First-principles data

| compound | space group | system | theory | DOS near EF (about ±0.4 eV) [states/eV per atom] | spin polarisation of the electronic states near the Fermi level [%] | cell spin magnetic moment [μ_B] | highest spin moment of any atom [μ_B] |
|---|---|---|---|---|---|---|---|
| Mn2K3O8 | R-3m | neutral O-site vacancy (VO) (2-fold site), 26-atom supercell | DFT (PBEsol) | 0.473 | 68.03 | 4 | 1.637 |